DFT results

According to CCSD(T)//ωB97X-D3(BJ), the gas-phase ion-pair formation e⁻ + CoH(CO) → CoH⁻ + CO⁺ + e⁻ (remark: not checked against measurements; a ground state's spin is unsure) has a thermochemical onset at 0 K of 14.94 eV. At the r2SCAN-D4//ωB97X-D3(BJ) level, the dissociative attachment process e + C5F10O → F⁻ + (CF3)2CFC(O)CF2 in the gas phase (parent molecule: perfluoro(3-methyl-2-butanone)) (remark: not checked against measurements) shows a thermochemical onset at 0 K of 1.27 eV.